Q: What does PBEsol+SOC give for GaNbTa [I4mm, #107] (remark: doubtful: it includes the strain energy of another functional's geometry)?
A: The formation energy per atom is -0.18 eV per atom.

Task: estimate the r2SCAN meta-GGA result for Sn2Cr3V3 [R-3, #148] (2 + 2 superlattice).
Answer: formation energy per atom 0.15 eV per atom

Task: estimate the r2SCAN meta-GGA result for MnAuS2 [P2/c, #13] (remark: doubtful: it includes the strain energy of another functional's geometry).
Answer: formation energy per atom -0.45 eV per atom

Q: What does DFT (PBEsol) give for Co3Mn [P4/mmm, #123]?
A: The formation energy per atom is 0.10 eV per atom.

Q: What does LAK give for Hf2Sn [I4/mcm] (remark: doubtful: it includes the strain energy of another functional's geometry)?
A: The formation energy per atom is -0.22 eV per atom.

Q: What does DFT-LDA give for NiCo2Zr2 [Immm, #71] (remark: doubtful: it includes the strain energy of another functional's geometry)?
A: The formation energy per atom is -0.39 eV per atom.

Task: estimate the DFT-LDA result for InBiO3 [P63/mmc, #194] (remark: doubtful: it includes the strain energy of another functional's geometry).
Answer: formation energy per atom -1.65 eV per atom

Task: estimate the DFT (PBEsol) result for Sn3Pb3Se2Te4 [Pm].
Answer: formation energy per atom -0.38 eV per atom